Calculated properties

Crystal & Symmetry & Theory & Remark & Hole mass (harmonic mean over directions) [m_e] \\
\hline
AuHO & Aem2 & optB86b-vdW & doubtful: the gap is so narrow that the bands may be inverted & 0.450 \\